Relaxed structures from a DFT study of interstitial Na at the threading mixed (a+c) dislocation in AlN (P63mc)

They can include metastable forms and reference structures, such as a clean host or a free molecule. Learned potentials proposed many of the starting structures, and made any amorphous part.

The defect in the dipole's cell (Al336N336Na, charge -2, net moment 1 μB), relaxed in r2SCAN:
673
Lattice="18.421 -18.8895 1.8583 18.7425 18.8895 -2.6399 0 0 9.9566" pbc="T T T"
N 21.302 8.991 -1.513
N 22.892 11.656 -1.52
Al 27.475 7.234 -1.377
N 19.822 11.718 -1.397
N 16.681 11.799 -1.443
Al 25.929 9.848 -1.246
Al 13.461 9.986 -1.213
N 21.591 14.382 -1.241
N 18.523 14.453 -1.185
N 15.346 14.63 -1.164
Al 24.434 7.195 -1.066
Al 26.079 4.549 -1.033
Al 15.096 7.236 -1.024
Al 22.869 9.869 -0.981
Al 24.46 12.518 -0.993
Al 18.245 7.241 -0.892
Al 21.361 7.208 -0.906
Al 19.772 9.913 -0.878
Al 16.625 9.967 -0.949
Al 15.102 12.762 -0.917
N 20.449 17.12 -0.919
N 17.393 17.224 -0.865
Al 27.933 1.972 -0.821
Al 16.826 4.538 -0.813
Al 19.953 4.532 -0.779
Al 23.04 4.513 -0.847
Al 18.288 12.636 -0.752
Al 21.404 12.577 -0.791
Al 24.852 1.829 -0.698
Al 34.549 1.102 -0.579
Al 31.403 1.161 -0.634
Al 18.67 1.836 -0.595
Al 21.76 1.823 -0.624
Al 26.628 -0.849 -0.458
Al 29.554 -0.585 -0.502
Al 20.117 15.307 -0.522
Al 17.032 15.4 -0.507
N 31.926 4.733 -0.217
Al 18.98 18.05 -0.196
Al 28.335 -3.605 -0.121
Al 9.449 0.456 -0.065
Al 33.416 3.72 -0.043
N 7.093 4.397 -0.02
Al 6.571 0.781 0.072
Al 3.522 0.879 0.096
Al 13.164 -3.675 0.244
Al 30.178 -6.227 0.319
N 8.811 7.053 0.264
Al 5.433 3.536 0.398
N 28.982 4.646 0.379
N 10.349 9.825 0.366
N 10.376 4.256 0.464
N 27.437 7.242 0.505
Al 8.623 3.43 0.598
N 11.957 7.104 0.612
N 25.893 9.874 0.639
Al 11.753 -6.373 0.727
N 8.72 -4.673 0.655
Al 30.576 3.884 0.741
Al 7.176 6.188 0.683
N 13.505 9.961 0.707
N 7.166 -7.283 0.816
N 26.066 4.538 0.849
N 24.417 7.2 0.822
N 13.673 4.418 0.944
Al 29.019 6.391 0.941
N 15.117 7.212 0.89
N 22.85 9.885 0.912
N 24.416 12.557 0.895
Al 10.241 -9.025 1.002
Al 10.27 -3.876 1.018
N 23.047 4.504 1.048
Al 10.357 6.119 1.01
N 18.262 7.227 1.014
N 21.363 7.205 0.991
N 19.775 9.916 1.023
N 16.653 9.952 0.961
N 15.166 12.754 1.005
N 27.951 1.922 1.074
N 16.847 4.513 1.096
N 19.969 4.517 1.122
Al 11.919 8.978 1.128
Al 27.466 8.994 1.07
N 21.383 12.602 1.107
Al 8.737 -6.422 1.226
N 5.838 -4.581 1.195
N 24.866 1.811 1.201
N 18.295 12.647 1.157
N 32.807 -1.488 1.25
N 34.551 1.132 1.316
N 31.423 1.369 1.255
N 12.497 1.619 1.322
N 15.597 1.776 1.302
N 18.688 1.816 1.308
N 21.777 1.807 1.277
Al 25.986 6.323 1.329
Al 13.479 11.837 1.264
N 26.641 -0.861 1.437
N 29.586 -0.611 1.36
Al 27.649 3.714 1.404
Al 13.549 6.273 1.389
Al 24.405 8.972 1.392
Al 15.052 9.055 1.433
N 20.112 15.348 1.374
N 17.117 15.434 1.387
N 7.813 -1.974 1.517
N 20.49 -0.895 1.504
N 23.566 -0.9 1.469
Al 12.154 3.451 1.524
N 4.763 -1.834 1.637
N 11.319 -1.329 1.638
N 14.338 -0.983 1.633
N 17.415 -0.903 1.555
Al 24.623 3.618 1.636
Al 16.701 6.338 1.584
Al 19.829 6.325 1.632
Al 22.926 6.301 1.551
Al 18.204 9.035 1.586
Al 21.324 8.994 1.568
Al 22.912 11.647 1.568
Al 16.672 11.751 1.617
N 22.33 -14.389 1.722
N 19.194 -3.6 1.732
N 22.261 -3.612 1.684
N 25.337 -3.603 1.701
Al 15.314 3.6 1.702
Al 21.546 3.616 1.741
Al 19.826 11.697 1.682
N 18.96 18.097 1.698
N 19.226 -14.314 1.755
N 20.892 -6.313 1.847
N 23.995 -6.336 1.847
Al 7.395 -3.752 1.753
N 28.426 -3.534 1.771
Al 34.412 -0.673 1.785
N 9.42 0.486 1.797
Al 26.477 0.968 1.836
Al 18.443 3.63 1.763
N 33.401 3.801 1.826
Al 21.596 14.359 1.846
N 16.161 -14.252 1.928
N 24.06 -11.757 1.912
N 20.922 -11.683 1.874
N 22.514 -9.03 1.905
N 16.145 -3.62 1.86
Al 32.394 -3.277 1.909
Al 31.349 -0.505 1.866
Al 23.364 0.914 1.907
Al 29.556 1.307 1.9
Al 18.562 14.421 1.898
Al 15.582 14.492 1.918
Al 18.877 -17.937 2.003
N 17.828 -11.632 1.994
N 25.647 -9.071 1.994
N 19.406 -8.986 1.955
N 17.813 -6.295 1.956
N 27.121 -6.321 1.952
Al 4.42 -3.641 2.016
N 6.578 0.819 1.961
Al 14.121 0.848 2.003
N 3.539 0.908 1.994
Al 17.186 0.914 1.977
Al 20.269 0.917 1.953
N 16.329 -8.962 2.145
N 13.139 -3.752 2.108
Al 22.066 -1.796 2.143
Al 25.157 -1.778 2.125
Al 28.262 -1.701 2.111
Al 33.044 2.025 2.085
Al 20.74 -15.282 2.241
N 14.758 -6.332 2.194
N 30.274 -6.296 2.227
Al 18.99 -1.789 2.189
Al 11.178 0.528 2.179
Al 20.436 17.094 2.161
Al 17.398 17.184 2.234
Al 17.682 -15.212 2.34
N 14.772 -11.578 2.28
Al 20.756 -4.504 2.346
Al 23.836 -4.513 2.333
Al 15.93 -1.811 2.277
Al 9.495 -1.484 2.346
Al 6.37 -1.015 2.303
N 5.454 3.57 2.304
Al 22.459 -12.62 2.425
Al 17.706 -4.495 2.444
Al 26.945 -4.478 2.402
Al 12.894 -1.962 2.401
Al 3.289 -0.912 2.378
Al 19.366 -12.565 2.471
Al 20.957 -9.902 2.504
Al 24.068 -9.95 2.521
N 13.254 -8.965 2.473
Al 19.371 -7.195 2.513
Al 22.456 -7.222 2.454
Al 25.577 -7.234 2.512
N 8.64 3.437 2.49
N 30.444 3.687 2.517
Al 17.881 -9.87 2.631
N 11.703 -6.34 2.605
Al 30.106 -4.391 2.576
N 7.197 6.202 2.59
Al 16.307 -12.521 2.676
N 11.719 -11.593 2.706
Al 27.202 -9.993 2.692
Al 16.324 -7.192 2.7
Al 28.71 -7.201 2.717
Al 14.701 -4.545 2.659
Al 8.204 1.598 2.658
Al 5.129 1.745 2.678
Al 2.058 1.821 2.701
N 10.145 -3.658 2.787
N 28.965 6.327 2.821
Al 14.831 -9.838 2.907
N 10.194 -8.998 2.883
Al 31.961 4.612 2.866
N 10.409 6.113 2.933
Al 13.282 -7.206 3.029
Al 7.093 4.365 3.045
N 11.958 8.949 3.045
N 27.42 8.961 2.953
Al 13.303 -12.452 3.094
N 8.684 -6.365 3.104
Al 11.7 -4.554 3.118
N 25.932 6.289 3.215
N 13.541 11.808 3.18
Al 11.777 -9.856 3.296
N 27.55 3.633 3.275
N 13.581 6.248 3.3
Al 8.781 7.058 3.327
N 15.083 9.037 3.346
N 24.368 8.955 3.281
N 12.14 3.453 3.417
N 22.886 6.279 3.447
Al 10.325 9.855 3.429
Al 10.255 -7.255 3.473
N 24.557 3.58 3.53
Al 10.41 4.294 3.546
Al 29.14 4.557 3.517
N 16.703 6.317 3.49
N 19.809 6.306 3.534
N 18.212 9.026 3.492
N 21.307 8.989 3.465
N 16.712 11.748 3.534
N 22.896 11.654 3.458
N 7.3 -3.664 3.618
N 34.437 -0.586 3.638
N 15.296 3.574 3.609
N 21.499 3.586 3.642
Al 27.495 7.205 3.6
N 19.833 11.712 3.582
N 32.697 -3.139 3.736
N 31.393 -0.471 3.714
N 26.408 0.922 3.743
N 18.411 3.603 3.667
Al 11.938 7.132 3.672
Al 25.936 9.838 3.733
N 21.602 14.382 3.74
Al 8.845 -4.632 3.772
N 23.307 0.878 3.808
N 29.485 1.209 3.764
Al 13.47 9.982 3.765
N 15.562 14.445 3.792
N 18.558 14.45 3.803
N 18.891 -17.908 3.904
Al 7.218 -7.27 3.914
N 4.368 -3.593 3.906
N 14.095 0.81 3.898
N 17.15 0.878 3.876
N 20.222 0.884 3.854
Al 26.093 4.545 3.947
Al 24.441 7.191 3.914
N 22.025 -1.828 4.043
N 25.123 -1.811 4.027
N 28.254 -1.729 4.014
N 33.048 2.082 3.956
Al 13.649 4.468 4.005
Al 15.097 7.231 3.956
Al 16.639 9.939 4.039
Al 22.873 9.867 3.998
Al 24.463 12.514 3.986
N 20.755 -15.254 4.142
N 18.947 -1.824 4.087
N 11.159 0.556 4.053
Al 23.043 4.513 4.132
Al 18.25 7.232 4.09
Al 21.365 7.206 4.073
Al 19.776 9.909 4.102
Al 15.148 12.676 4.106
N 20.453 17.12 4.062
N 17.394 17.212 4.134
N 17.685 -15.179 4.23
N 20.717 -4.529 4.242
N 23.804 -4.54 4.233
N 15.887 -1.852 4.172
N 9.439 -1.377 4.246
Al 32.863 -1.37 4.206
N 6.319 -0.958 4.204
Al 27.894 1.961 4.211
Al 16.827 4.536 4.166
Al 19.955 4.529 4.2
Al 18.296 12.63 4.222
Al 21.409 12.576 4.188
N 22.465 -12.6 4.325
Al 5.859 -4.604 4.294
N 17.658 -4.526 4.336
N 26.909 -4.51 4.299
N 12.875 -2.02 4.279
N 3.249 -0.862 4.275
Al 31.353 1.326 4.304
Al 24.843 1.828 4.281
N 19.361 -12.544 4.364
N 24.066 -9.951 4.426
N 20.942 -9.896 4.401
N 25.564 -7.257 4.422
N 19.338 -7.206 4.407
N 22.434 -7.234 4.356
Al 34.549 1.105 4.431
Al 12.5 1.691 4.392
Al 15.582 1.81 4.377
Al 18.67 1.834 4.384
Al 21.759 1.822 4.355
N 17.854 -9.862 4.521
N 14.635 -4.582 4.542
N 30.008 -4.507 4.453
Al 23.562 -0.884 4.547
Al 26.655 -0.844 4.514
Al 29.66 -0.607 4.456
N 8.156 1.662 4.548
Al 20.127 15.307 4.462
Al 17.056 15.382 4.5
Al 17.41 -16.979 4.636
N 16.291 -12.493 4.56
N 27.215 -10.012 4.604
N 28.708 -7.254 4.623
N 16.275 -7.208 4.588
Al 7.761 -2.047 4.618
Al 17.403 -0.879 4.633
Al 20.478 -0.879 4.582
N 5.095 1.792 4.575
N 2.026 1.865 4.598
Al 4.737 -1.865 4.716
Al 11.291 -1.208 4.735
Al 14.328 -0.94 4.71
N 31.85 4.688 4.728
Al 22.346 -14.415 4.798
Al 19.255 -14.349 4.842
N 14.785 -9.85 4.791
Al 19.188 -3.585 4.813
Al 22.255 -3.599 4.761
Al 25.343 -3.59 4.77
Al 28.492 -3.563 4.84
Al 18.973 18.049 4.778
N 13.221 -7.235 4.912
Al 20.89 -6.302 4.925
Al 23.989 -6.322 4.921
Al 16.147 -3.597 4.947
Al 9.45 0.456 4.914
Al 33.394 3.744 4.938
Al 16.21 -14.291 5.022
N 13.248 -12.485 4.965
Al 24.054 -11.762 4.982
Al 20.934 -11.694 4.955
Al 19.416 -8.984 5.037
Al 22.511 -9.025 4.981
Al 17.819 -6.286 5.04
Al 27.113 -6.297 5.026
N 11.611 -4.635 4.985
N 7.092 4.397 4.958
Al 17.858 -11.647 5.081
Al 25.631 -9.059 5.062
Al 6.572 0.782 5.051
Al 3.524 0.88 5.075
N 11.727 -9.885 5.177
Al 16.351 -8.969 5.236
Al 13.165 -3.677 5.223
N 8.81 7.052 5.241
Al 14.778 -6.317 5.29
Al 30.238 -6.19 5.256
N 10.346 9.821 5.335
Al 14.814 -11.619 5.383
N 10.196 -7.289 5.352
Al 5.432 3.536 5.376
N 10.375 4.256 5.441
N 29.049 4.549 5.381
N 27.451 7.214 5.475
Al 13.293 -8.987 5.569
N 8.722 -4.678 5.632
Al 8.623 3.43 5.576
N 11.956 7.104 5.589
N 25.898 9.865 5.616
Al 11.754 -6.377 5.706
Al 32.411 -3.391 5.664
Al 7.175 6.187 5.66
N 13.499 9.963 5.686
Al 11.781 -11.638 5.814
N 7.171 -7.29 5.795
N 26.089 4.517 5.831
N 24.425 7.192 5.802
Al 30.621 3.678 5.878
N 13.674 4.418 5.922
Al 29.032 6.328 5.9
N 15.117 7.216 5.87
N 22.851 9.884 5.891
N 24.414 12.554 5.873
Al 10.247 -9.034 5.983
Al 10.271 -3.88 5.997
N 32.831 -1.486 6.047
N 23.053 4.502 6.026
Al 10.356 6.118 5.988
N 18.26 7.234 5.995
N 21.365 7.206 5.97
Al 27.471 8.973 6.043
N 19.772 9.921 6.002
N 16.642 9.973 5.95
N 15.103 12.785 6.025
N 31.239 1.836 6.079
N 27.967 1.854 6.107
N 16.848 4.514 6.075
N 19.971 4.519 6.101
Al 11.914 8.975 6.106
N 21.375 12.603 6.086
N 18.277 12.655 6.128
Al 8.74 -6.426 6.205
N 5.843 -4.584 6.174
N 24.867 1.803 6.183
Al 13.439 11.84 6.249
N 34.502 1.14 6.324
N 12.497 1.619 6.3
N 15.597 1.777 6.28
N 18.688 1.816 6.286
N 21.777 1.807 6.256
Al 25.998 6.308 6.305
N 23.566 -0.902 6.446
N 26.645 -0.876 6.415
N 29.7 -0.726 6.357
Al 27.676 3.665 6.39
Al 13.548 6.274 6.368
Al 24.408 8.968 6.369
Al 15.047 9.062 6.413
N 20.068 15.346 6.361
N 17.003 15.44 6.397
N 17.393 -16.924 6.531
N 7.814 -1.976 6.495
N 17.414 -0.903 6.533
N 20.489 -0.895 6.482
Al 12.154 3.451 6.502
Al 22.929 6.299 6.528
Al 21.321 8.996 6.546
Al 22.907 11.648 6.546
N 4.766 -1.835 6.617
N 11.319 -1.329 6.616
N 14.338 -0.983 6.611
Al 24.631 3.612 6.613
Al 16.701 6.341 6.562
Al 19.829 6.328 6.61
Al 18.196 9.048 6.566
Al 16.642 11.799 6.607
N 22.328 -14.389 6.7
N 19.223 -14.313 6.735
Al 7.398 -3.755 6.732
N 19.192 -3.6 6.709
N 22.257 -3.612 6.66
N 25.327 -3.609 6.669
N 28.396 -3.567 6.735
Al 34.335 -0.699 6.716
Al 15.315 3.601 6.68
Al 18.443 3.631 6.741
Al 21.549 3.616 6.719
Al 19.812 11.706 6.658
N 18.954 18.102 6.672
N 20.891 -6.314 6.825
N 23.993 -6.339 6.827
N 16.143 -3.621 6.838
N 9.419 0.485 6.775
Al 26.473 0.947 6.825
Al 29.64 1.129 6.831
N 33.378 3.841 6.819
Al 21.571 14.361 6.823
Al 15.3 14.68 6.832
N 16.155 -14.244 6.908
N 24.058 -11.758 6.889
N 20.921 -11.683 6.853
N 19.404 -8.986 6.933
N 22.512 -9.031 6.883
N 17.811 -6.297 6.934
N 27.114 -6.332 6.939
N 6.577 0.818 6.94
Al 20.268 0.917 6.931
Al 23.362 0.912 6.885
Al 18.49 14.421 6.875
Al 18.878 -17.939 6.984
N 17.825 -11.631 6.972
N 25.644 -9.075 6.971
Al 4.425 -3.642 6.996
Al 14.121 0.849 6.981
N 3.536 0.908 6.973
Al 17.186 0.914 6.955
Al 32.946 2.059 7.024
N 16.323 -8.967 7.124
N 13.136 -3.753 7.087
Al 22.064 -1.797 7.119
Al 25.15 -1.787 7.096
Al 28.244 -1.734 7.064
Al 31.266 -1.506 7.065
Al 20.427 17.095 7.138
Al 20.738 -15.282 7.22
N 14.755 -6.334 7.173
N 30.271 -6.321 7.158
N 31.383 -3.392 7.193
Al 18.989 -1.79 7.166
Al 11.178 0.528 7.157
Al 17.398 17.194 7.192
Al 17.675 -15.21 7.32
N 14.757 -11.593 7.264
Al 20.753 -4.504 7.323
Al 23.826 -4.515 7.307
Al 15.93 -1.811 7.255
Al 9.495 -1.486 7.325
Al 6.371 -1.016 7.281
N 5.452 3.568 7.282
Al 19.364 -12.564 7.449
Al 22.457 -12.621 7.403
Al 22.453 -7.224 7.434
Al 17.705 -4.496 7.422
Al 26.909 -4.488 7.368
Al 12.894 -1.963 7.379
Al 3.289 -0.912 7.357
Al 24.065 -9.953 7.5
Al 20.955 -9.902 7.482
N 13.247 -8.969 7.451
Al 19.369 -7.196 7.492
Al 25.57 -7.242 7.495
Al 29.956 -4.483 7.548
N 8.639 3.435 7.468
Al 17.879 -9.87 7.609
N 11.7 -6.341 7.583
Al 14.699 -4.546 7.637
Al 8.204 1.596 7.636
N 7.194 6.197 7.568
Al 16.304 -12.518 7.657
N 11.711 -11.603 7.688
Al 27.2 -9.996 7.667
Al 16.321 -7.194 7.678
Al 28.709 -7.214 7.695
Al 5.127 1.744 7.656
Al 2.05 1.82 7.678
N 30.434 3.844 7.664
N 10.142 -3.659 7.766
N 28.932 6.388 7.781
Al 14.822 -9.847 7.884
N 10.193 -9.003 7.862
Al 31.969 4.697 7.876
N 10.408 6.109 7.911
N 27.409 8.979 7.928
Al 13.279 -7.209 8.007
Al 7.091 4.362 8.023
N 11.954 8.94 8.024
Al 13.279 -12.499 8.059
N 8.682 -6.367 8.082
Al 11.697 -4.556 8.097
N 25.927 6.293 8.196
N 13.493 11.816 8.166
Al 11.773 -9.868 8.278
N 27.538 3.638 8.255
N 13.582 6.248 8.278
Al 8.778 7.049 8.306
N 15.076 9.046 8.324
N 24.364 8.958 8.259
N 12.14 3.453 8.396
N 22.882 6.279 8.424
Al 10.314 9.827 8.413
Al 10.253 -7.26 8.452
N 24.552 3.578 8.506
Al 10.411 4.291 8.524
Al 29.066 4.654 8.481
N 16.701 6.321 8.468
N 19.805 6.31 8.511
N 18.201 9.042 8.469
N 7.294 -3.666 8.597
N 34.406 -0.605 8.613
N 15.297 3.574 8.587
N 18.41 3.604 8.645
N 21.496 3.587 8.619
N 26.426 0.917 8.726
N 29.561 1.176 8.73
Al 11.938 7.127 8.651
Al 8.84 -4.634 8.751
N 31.37 -0.737 8.806
N 20.223 0.885 8.832
N 23.31 0.88 8.787
N 18.877 -17.907 8.884
Al 7.218 -7.276 8.891
N 4.353 -3.595 8.886
N 14.096 0.811 8.876
N 17.15 0.879 8.854
N 33.001 2.04 8.921
N 22.016 -1.827 9.021
N 25.103 -1.813 9.001
N 28.218 -1.761 8.98
N 11.158 0.556 9.031
Al 13.65 4.468 8.984
N 20.751 -15.256 9.12
N 18.944 -1.822 9.064
N 17.676 -15.178 9.209
N 20.707 -4.53 9.22
N 23.771 -4.544 9.209
N 15.887 -1.851 9.15
N 9.438 -1.378 9.225
N 6.316 -0.959 9.182
N 22.463 -12.602 9.303
N 19.361 -12.544 9.342
N 22.429 -7.238 9.334
Al 5.85 -4.606 9.272
N 17.656 -4.524 9.313
N 26.808 -4.53 9.269
N 12.875 -2.018 9.256
N 3.243 -0.863 9.254
N 24.062 -9.956 9.404
N 20.942 -9.898 9.379
N 25.551 -7.27 9.402
N 19.336 -7.206 9.386
N 29.71 -4.68 9.371
Al 32.967 -1.44 9.351
Al 12.5 1.691 9.37
Al 15.582 1.811 9.355
N 16.294 -12.484 9.542
N 17.856 -9.859 9.5
N 14.634 -4.58 9.519
Al 23.55 -0.882 9.527
N 8.155 1.661 9.526
Al 17.384 -16.981 9.609
N 27.207 -10.029 9.58
N 28.682 -7.309 9.604
N 16.276 -7.202 9.565
Na 31.055 -3.059 9.627
Al 7.759 -2.048 9.596
Al 17.401 -0.878 9.612
Al 20.474 -0.878 9.561
N 5.094 1.792 9.553
N 2.024 1.865 9.575
Al 22.237 -3.597 9.741
Al 4.733 -1.865 9.695
Al 11.291 -1.207 9.713
Al 14.327 -0.939 9.688
Al 22.344 -14.417 9.776
Al 19.25 -14.35 9.818
N 14.789 -9.831 9.767
Al 19.183 -3.583 9.792
Al 25.288 -3.589 9.758
N 13.253 -12.436 9.936
Al 20.933 -11.695 9.933
N 13.222 -7.228 9.89
Al 20.888 -6.302 9.903
Al 23.982 -6.325 9.898
Al 16.145 -3.595 9.925
Al 16.207 -14.282 9.999
Al 24.052 -11.766 9.96
Al 25.628 -9.067 10.041
Al 19.418 -8.983 10.016
Al 22.51 -9.027 9.959
Al 17.82 -6.283 10.018
Al 27.102 -6.312 9.994
N 11.61 -4.632 9.964
Al 17.861 -11.644 10.06
N 11.725 -9.865 10.158
Al 16.356 -8.96 10.213
N 10.193 -7.281 10.331
Al 14.779 -6.313 10.267
Al 14.822 -11.595 10.352
Al 13.295 -8.978 10.546
Al 11.769 -11.618 10.779
N 17.389 -16.926 11.502
